Simulation summary

PBEsol+DMFT gives Mn_Li in lithium niobite (LiNbO2) (12.5% Mn substitution) a largest long-lived d-shell local moment in the paramagnetic state of 4.789 μB and a largest instantaneous d-shell moment m_inst of 4.811 μB.
PBEsol+DMFT gives CrFeIr6 (space group Pmma) (remark: not the ground state) a largest long-lived d-shell local moment in the paramagnetic state of 1.587 μB, a largest instantaneous d-shell moment m_inst of 2.317 μB and a quasiparticle mass enhancement of 1.828.
PBEsol+DMFT predicts that CrRh4Ga3 (space group R-3m) has a largest long-lived d-shell local moment in the paramagnetic state of 3.690 μB and a largest instantaneous d-shell moment m_inst of 3.882 μB.
PBEsol+DMFT predicts that Ti_Pt in L12 CoPt3 (sublattice concentration 1/24) has a largest long-lived d-shell local moment in the paramagnetic state of 1.709 μB and a largest instantaneous d-shell moment m_inst of 1.946 μB.
PBEsol+DMFT predicts that Nb_Sn in NaCl-type SnSe (25% Nb substitution) has a largest long-lived d-shell local moment in the paramagnetic state of 2.784 μB and a largest instantaneous d-shell moment m_inst of 2.944 μB.
PBEsol+DMFT gives neutral Ga_Mn in MnCo3Ga2 intermetallic (space group P-3m1, #164) (cell size N_atoms = 36) a largest long-lived d-shell local moment in the paramagnetic state of 3.419 μB and a largest instantaneous d-shell moment m_inst of 3.603 μB.
PBEsol+DMFT gives In_Si in Fe3Si (iron silicide) (space group P6_3/mmc, #194) (25% In substitution) a largest long-lived d-shell local moment in the paramagnetic state of 1.351 μB and a largest instantaneous d-shell moment m_inst of 2.111 μB.
PBEsol+DMFT gives PdSnSe4 (palladium tin selenide) (space group P2/m, #10) a largest long-lived d-shell local moment in the paramagnetic state of 0.011 μB, a largest instantaneous d-shell moment m_inst of 0.958 μB and a quasiparticle mass enhancement of 1.022.
PBEsol+DMFT predicts that PdNiSn2 (space group P-3m1) has a largest long-lived d-shell local moment in the paramagnetic state of 0.069 μB, a largest instantaneous d-shell moment m_inst of 0.966 μB and a quasiparticle mass enhancement of 1.128.
PBEsol+DMFT gives Mn2 N1 P1 Y1 (space group Cmcm, #63) a largest long-lived d-shell local moment in the paramagnetic state of 0.822 μB and a largest instantaneous d-shell moment m_inst of 2.130 μB.
PBEsol+DMFT predicts that Ga substituting for Sn in Mn2AgSnSe4 (space group I-42m) (1 in 4) has a largest long-lived d-shell local moment in the paramagnetic state of 4.305 μB and a largest instantaneous d-shell moment m_inst of 4.365 μB.
PBEsol+DMFT predicts that Ga1 In1 La6 Mn2 S14 (space group P3, #143) (remark: not the ground state) has a largest long-lived d-shell local moment in the paramagnetic state of 4.709 μB and a largest instantaneous d-shell moment m_inst of 4.740 μB.